{"compound": "(11-20) F6NbZn surface", "space_group": "P312, trigonal", "system": "12.5 Å film", "method": "LDA", "electronic DOS in a window of about ±0.2 eV centered on the Fermi energy [states/eV per atom]": 1.177}
{"compound": "Ni3AgSn2Bi", "space_group": "Cm", "system": "(010) surface, 8.3 Å film", "method": "HSE06", "electronic DOS in a window of about ±0.2 eV centered on the Fermi energy [states/eV per atom]": 0.431}
{"compound": "(11-20) AgAuPd2Sn4 surface", "space_group": "P-3m1, trigonal", "system": "10.4 Å film", "method": "GAM", "electronic DOS in a window of about ±0.2 eV centered on the Fermi energy [states/eV per atom]": 0.422}
{"compound": "(10-11) Au4Ga2In surface", "space_group": "R-3m, rhombohedral", "system": "10.9 Å film", "method": "r2SCAN", "electronic DOS in a window of about ±0.2 eV centered on the Fermi energy [states/eV per atom]": 0.334}
{"compound": "Cs2TaBr2I4", "space_group": "C2/m", "system": "(110) surface, 12.9 Å film", "method": "PBEsol", "electronic DOS in a window of about ±0.2 eV centered on the Fermi energy [states/eV per atom]": 1.030}
{"compound": "AlCuIrNi", "system": "(110) slab, about 8 Å thick, with Pt for the outermost Al", "method": "r2SCAN", "electronic DOS in a window of about ±0.2 eV centered on the Fermi energy [states/eV per atom]": 0.961}
{"compound": "CoNi4Si10", "space_group": "I4/m", "system": "(101) surface, 9.1 Å film", "method": "HSE06", "electronic DOS in a window of about ±0.2 eV centered on the Fermi energy [states/eV per atom]": 0.243}
{"compound": "(010) Au6CrPd2 surface", "space_group": "C2/m, monoclinic", "system": "7.9 Å film", "method": "r2SCAN+rVV10", "remark": "not the ground state", "electronic DOS in a window of about ±0.2 eV centered on the Fermi energy [states/eV per atom]": 0.397, "spin polarization near EF [%]": 30.30, "maximum atom-resolved spin moment [μB]": 4.091}
{"compound": "(010) AgPdS4 surface", "space_group": "P2/c, monoclinic", "system": "11.6 Å film", "method": "vdW-DF-cx", "electronic DOS in a window of about ±0.2 eV centered on the Fermi energy [states/eV per atom]": 0.584}
{"compound": "(110) Au3Hf2Rh surface", "space_group": "P4mm, tetragonal", "system": "9.8 Å film", "method": "HISS", "electronic DOS in a window of about ±0.2 eV centered on the Fermi energy [states/eV per atom]": 0.315}
{"compound": "(110) CoGaMnNb surface", "space_group": "F-43m, cubic", "system": "4.2 Å film", "method": "PBEsol+SOC", "electronic DOS in a window of about ±0.2 eV centered on the Fermi energy [states/eV per atom]": 1.094, "maximum atom-resolved spin moment [μB]": 2.071, "largest absolute orbital contribution to an atom's magnetic moment [μB]": 0.022}
{"compound": "(001) Al3Pt2Sr2 surface", "space_group": "C2/m, monoclinic", "system": "6.5 Å film", "method": "r2SCAN+SOC", "remark": "doubtful", "electronic DOS in a window of about ±0.2 eV centered on the Fermi energy [states/eV per atom]": 0.716}
{"compound": "Hf3Pd5", "space_group": "P4/mmm", "method": "WC", "electronic DOS in a window of about ±0.2 eV centered on the Fermi energy [states/eV per atom]": 0.502}
{"compound": "TaFeSi", "space_group": "Pnma", "system": "(100) surface, 6.1 Å film", "method": "HSE06", "electronic DOS in a window of about ±0.2 eV centered on the Fermi energy [states/eV per atom]": 0.290, "spin polarization near EF [%]": -16.89, "maximum atom-resolved spin moment [μB]": 3.175}
{"compound": "Au2CoZn5", "space_group": "I4/mmm, tetragonal", "method": "PBEsol", "electronic DOS in a window of about ±0.2 eV centered on the Fermi energy [states/eV per atom]": 0.370, "arithmetic mean of the Voigt and Reuss shear moduli [GPa]": 41.55, "VRH-averaged elastic modulus E [GPa]": 113.4, "stiffness matrix element C11 [GPa]": 191.4, "stiffness matrix element C12 [GPa]": 106.3, "stiffness matrix element C13 [GPa]": 127.6}
{"compound": "(010) As2Mo surface", "space_group": "C2/m, monoclinic", "system": "9.8 Å film", "method": "PBEsol", "electronic DOS in a window of about ±0.2 eV centered on the Fermi energy [states/eV per atom]": 0.539}